## W-for-Ti substitutional defect at the coincidence heterointerface between C54 TiSi2(001) and two stacked graphene sheets, one solute atom per 0.59 nm², matched at 1:4 surface cells, rotated by 0.1°, graphene strained by -2.8% and -3.4%, with a the shortest axis and c the longest
r2SCAN+rVV10 results
remark: not checked against measurements; an idealized interface, with no sites tried inside the graphene; the fracture surfaces are metastable
fracture-surface segregation energy of a substitutional solute relative to bulk TiSi2, solute on the TiSi2 side (negative if bound): 0.08 eV